Calculated properties

crystal & symmetry & case & theory & mean atomic volume [Å³/atom] \\
\hline
PdCoV$_6$ & Pm$\bar{3}$, No. 200 & - & SevenNet-l3i5 (machine-learned potential) & 13 \\
AgNCO & Pm & Pm order with 0% unlike pairs & rVV10 & 14 \\